DFT results

r2SCAN with HSE06 band edges gives interstitial P in rhombohedral YOF (R-3m) (with the pure elements as reservoirs) (remark: a lower state may be missing; an unsure finite-size correction; not checked against measurements) a defect formation energy at mid-gap of 5.03 eV and a most stable charge state with the Fermi level at midgap of 3 e.
PBEsol on r2SCAN geometries predicts that the intrinsic stacking fault on (111) in boron nitride (F4̄3m, No. 216) (3% tensile strain normal to the plane, including the work done against the constant normal stress) has a potential energy offset for electrons across the fault, cation-face side minus anion-face side of 0.076 eV.
RPBE + dilute-defect thermodynamics with r2SCAN vibrations gives an Al interstitial in CuAl (C2/m, No. 12) (interstitial void site, not a split interstitial, lowest-energy configuration found, cell setting with β = 125°) (remark: not checked against measurements) a log10 c_eq (per lattice site) at 400 °C, stoichiometric composition of -9.5, a lg c_d at thermal equilibrium, 400 °C, +0.2 at.% Al off stoichiometry, c_d per lattice site of -9.2 and a lg c_d at thermal equilibrium, 400 °C, +0.2 at.% Cu off stoichiometry, c_d per lattice site of -9.8.
r2SCAN+rVV10 gives the reaction Si-O + HF → Si-F + H-O of one molecule with one Si-O bond in SiOₓ glass (x = 1.5, simulated as Si₄₄O₆₆) (at one 1.65 Å bond picked for a low product, with the attacked Si bonded to 2 O and 2 Si, and the leaving O to 2 Si at an angle of 153° to the bond, with the molecule beside it, before it reacts) (remark: the glass is a bond-switching model) an attacked-Si Bader charge of 1.65 e, a net Bader charge on the departing O of -1.64 e, a Bader effective charge of the F atom originating from the molecule of -0.80 e and a Bader charge on the transferred H atom of 0.76 e.
RPBE//rev-vdW-DF2 gives CH₃NCHC adsorbed on the Co/Si termination of CoSi(100) (remark: the same calculation in rev-vdW-DF2 missed its lab check) a formation energy referenced to gas-phase CH₄, NH₃ and H₂ of 4.32 eV.
r2SCAN+rVV10 gives the reaction Si-N + HF → Si-F + H-N of one molecule with one Si-N bond in amorphous SiBCN with 8 at.% H (Si₂₈B₂₄N₅₄C₈H₁₀ model) (one 1.8 Å bond picked for low TS energy and forming Si–N–Si angles of 100° and 107°, with 3 N and 1 C on the attacked Si and 3 Si on the leaving N) (remark: barely checked against measurements; the glass is a bond-switching model; this glass's gap and easiest reactions may be those of defects; probably about 0.2 eV too low, to judge by coupled cluster on molecules; the attacked bond doesn't fully break) an energy of the activated complex relative to the free gas and the bare glass of -0.34 eV and an energy barrier relative to the most stable pre-reaction complex at the bond of 0.57 eV.
HSE06 predicts that Hf-site Fe in monoclinic hafnia (charge state -1, 5 unpaired electrons) has a d(Fe–O) for the 7th nearest O atom of 2.46 angstrom and a spring constant along the line from iron to the 7th closest oxygen atom of -2.5 eV/Å².
r2SCAN with half a core hole predicts that an O atom (neighbours Zn at 1.96 Å (which has 4 O), Zn at 1.98 Å (4 O), In at 2.05 Å (4 O); 2.93 Å from the defect) at an O vacancy (charge +2; the missing O was bonded to 1 In and 2 Zn; nearest metals Zn at 1.9 Å, Zn at 2.3 Å, In at 2.4 Å, Zn at 3.3 Å and In at 3.3 Å) in amorphous InGaZnO₄ generated with a cooling rate of 270 K/ps (convolved with a 1 eV broadening function, energies calibrated on the observed peak of ZnO) (remark: not checked against measurements; a learned potential made the glass) has an O K-edge absorption cross section at the 1st of 4 peaks of 0.88 Mb, an oxygen K-edge photoabsorption cross section at peak 2 of 4 of 0.79 Mb, an O K-edge absorption cross section at the 3rd of 4 peaks of 0.65 Mb and an absolute height of the 4th of 4 oxygen K-edge XAS peaks of 0.59 Mb.
transition-state theory with Eckart tunneling on r2SCAN-D4//ωB97X-D3(BJ) gives Co(CO)₂(NO) + CH₃CH₂I → Co(C₂H₅)I(CO)₂(NO) (gas phase, oxidative addition) (remark: the same calculation in ωB97M-V missed its lab check on rates; spin-contaminated; may be far slower at low pressure; backside and radical paths weren't searched) a base-10 logarithm of the limiting high-pressure rate constant k_∞ in cm³ molecule⁻¹ s⁻¹ at 100 °C of -19.5, a base-10 logarithm of the limiting high-pressure rate constant k_∞ in cm³ molecule⁻¹ s⁻¹ at 200 °C of -18.6, a base-10 logarithm of the limiting high-pressure rate constant k_∞ in cm³ molecule⁻¹ s⁻¹ at 300 °C of -18.0 and a base-10 logarithm of the limiting high-pressure rate constant k_∞ in cm³ molecule⁻¹ s⁻¹ at 400 °C of -17.5.
binary-encounter-Bethe (BEB) theory on Hartree-Fock orbitals with an ωB97M-V threshold predicts that gaseous SiMe(NMe2)3 (name: tris(dimethylamino)(methyl)silane) (remark: not checked against measurements) has a maximum total electron-impact ionization cross section of 28.8 Å² and an energy of the electron-impact ionisation cross-section maximum of 76 eV.
LDA gives Be-doped rock-salt MgO (2 Be replacing Mg in 16 formula units) (one quasi-random cell, (111) film clamped to the lattice of NbN, space group P1, pseudocubic axes a ≤ b ≤ c) (remark: not checked against measurements; includes local shifts around the defects) a mean polar off-centring of magnesium along the a axis of 0.027 angstrom, an average b-axis polar displacement of magnesium atoms of 0.032 angstrom, a polar displacement parallel to c averaged over magnesium sites of 0.028 angstrom and a polarization estimated from nominal ionic charges of 22.2 μC/cm2.
HSE06 predicts that a C dangling bond (backed by three Si) near the interface of nitrided SiO2 on 4H-SiC(11-20) (0.8 Å into the 4H-SiC from interface 2) (remark: one site in one model; shallow levels aren't counted) has a most stable defect charge state at the valence-band edge of 4H-SiC of 0.00 e and a defect charge state with the Fermi level at the conduction band edge of 4H-SiC of -1 e.
transition-state theory on rev-vdW-DF2//r2SCAN+rVV10 predicts that the reaction Hf(NMe2)4 → C8H23HfN4* + H* (by C-H scission; Hf(NMe2)4 = tetrakis(dimethylamido)hafnium) at a full inhibitor layer of 1,3-dimethylimidazol-2-ylidene (bound by IMe → C5H7N2* + ½ H2; 3.4 per nm²) on clean tungsten (110) surface (10 Pa gas pressure, 1.48 nm² cell) (remark: not checked against measurements; with estimated vibrations) has a k_B T² d ln k/dT for the reaction from the adsorbed state at 250 °C of 1.49 eV, a log10[k(250 °C)/s⁻¹] for the adsorbed precursor state reacting of -5.8, a log10 of the back-reaction rate constant in s⁻¹ at 250 °C of 6.6 and a log10 of the reaction probability per impingement at T = 250 °C of -20.3.
RPBE on rescaled PBEsol geometries gives the A step (close-packed, with a square microfacet) on the (111) surface of copper (Fm3̄m, No. 225) (no reconstruction, monolayer-high, from the (557) vicinal surface with 12.4 Å wide terraces) (remark: the same calculation in r2SCAN+rVV10 missed its lab check) a ledge formation energy per edge repeat unit of 236 meV and a formation energy per unit length of step edge of 90.6 meV/Å.
PBEsol on r2SCAN+rVV10 geometries gives a shorted capacitor of wurtzite Al0.67Sc0.33N (0001) between N-ended HfN(111) electrodes (8 cation planes thick, ordered alloy with zigzag chains of the rarer cation, rock-salt HfN strained to fit the film, abrupt single-domain model) (remark: not checked against measurements; an electrode reconstructed) an electric field across the film thickness (negative when opposing the polarisation) of -4.2 MV/cm.
r2SCAN + T-matrix and Boltzmann transport gives O-site P in wurtzite zinc oxide (P6₃mc, No. 186) (-1 charge state, excluding phonon scattering by free carriers, isotropic average) (remark: this method missed its lab check on dopants that give free carriers; the defect's scattering is probably a little low; the change in the bonds probably reaches beyond the atoms calculated) a phononic thermal conductivity at 300 K with 1 × 10¹⁷ defects per cubic centimeter of 48.1 W/m-K, a κ_lat(300 K) at a defect concentration of 1×10¹⁸ cm⁻³ of 47.8 W/m-K, a lattice thermal conductivity κ_l (300 K, 1e19 defects/cm³) of 45.5 W/m-K, a 300 K lattice thermal conductivity at a defect density of 1E20 cm-3 of 33.8 W/m-K and a phonon thermal conductivity at 300 K and a defect density of 1 × 10²¹ cm⁻³ of 16.1 W/m-K.